Calculated properties

1. non-crystalline IGO (In:Ga = 79:21): r2SCAN+rVV10 (remark: a learned potential made the glass) average Born dynamical charge of gallium 3.01 e, average Born dynamical charge of indium 3.26 e, average Born dynamical charge of oxygen -2.14 e
2. non-crystalline Al25.1B13Mg2.4O59.5: r2SCAN+rVV10 (remark: a learned potential made the glass) average Born dynamical charge of aluminum 2.76 e, average Born dynamical charge of boron 2.19 e, average Born dynamical charge of magnesium 2.07 e, average Born dynamical charge of oxygen -1.72 e
3. amorphous Al46K25Si16Sr13 oxide: r2SCAN+rVV10 (remark: a learned potential made the glass) average Born dynamical charge of aluminum 2.46 e, average Born dynamical charge of potassium 1.17 e, average Born dynamical charge of oxygen -1.74 e, average Born dynamical charge of silicon 2.95 e, average Born dynamical charge of strontium 2.35 e
4. amorphous Si53Al47 oxynitride with 39% N: r2SCAN+rVV10 (remark: a learned potential made the glass) average Born dynamical charge of aluminum 2.78 e, average Born dynamical charge of nitrogen -2.21 e, average Born dynamical charge of oxygen -1.92 e, average Born dynamical charge of silicon 3.17 e
5. non-crystalline germanium-arsenic-selenium (22 at.% Ge, 47 at.% As and 31 at.% Se): r2SCAN+rVV10 (remark: a learned potential made the glass) average Born dynamical charge of arsenic 0.18 e, average Born dynamical charge of germanium 1.99 e, average Born dynamical charge of selenium -1.66 e
6. non-crystalline Si20.1B17.1O56.5N6.3: r2SCAN+rVV10 (remark: a learned potential made the glass) average Born dynamical charge of boron 2.17 e, average Born dynamical charge of nitrogen -1.80 e, average Born dynamical charge of oxygen -1.59 e, average Born dynamical charge of silicon 3.22 e
7. non-crystalline Si0.392C0.486N0.122:H (26 at.% H, 1.934 g/cc): r2SCAN+rVV10 (remark: a learned potential made the glass) average Born dynamical charge of carbon -1.30 e, average Born dynamical charge of hydrogen -0.07 e, average Born dynamical charge of nitrogen -2.18 e, average Born dynamical charge of silicon 2.34 e
8. a-ZrO2–TiO2–HfO2 (51 mol% ZrO2, 39 mol% TiO2, 10 mol% HfO2): r2SCAN+rVV10 (remark: a learned potential made the glass) average Born dynamical charge of hafnium 5.14 e, average Born dynamical charge of oxygen -2.59 e, average Born dynamical charge of titanium 4.97 e, average Born dynamical charge of zirconium 5.36 e
9. non-crystalline Si29.8Ca6.1O60.9N3.2: r2SCAN+rVV10 (remark: a learned potential made the glass) average Born dynamical charge of calcium 2.34 e, average Born dynamical charge of nitrogen -1.99 e, average Born dynamical charge of oxygen -1.68 e, average Born dynamical charge of silicon 3.18 e
10. non-crystalline ITZO (In:Sn:Zn = 56:24:20): r2SCAN+rVV10 (remark: a learned potential made the glass) average Born dynamical charge of indium 3.29 e, average Born dynamical charge of oxygen -2.13 e, average Born dynamical charge of tin 4.00 e, average Born dynamical charge of zinc 2.16 e
11. non-crystalline B27.7Si8.7Na3.2O60.5: r2SCAN+rVV10 (remark: a learned potential made the glass) average Born dynamical charge of boron 2.21 e, average Born dynamical charge of sodium 1.11 e, average Born dynamical charge of oxygen -1.54 e, average Born dynamical charge of silicon 3.28 e
12. non-crystalline Si:H (45 at.% H, 1.650 g/cc): r2SCAN+rVV10 (remark: a learned potential made the glass) average Born dynamical charge of hydrogen -0.50 e, average Born dynamical charge of silicon 0.41 e